Simulation summary

YCo2P2 (P-3m1), neutral Co vacancy, 30-atom cell; GGA-PBEsol; near-Fermi-level density of states (DOS, window half-width ≈ 0.4 eV) 0.665 states/eV per atom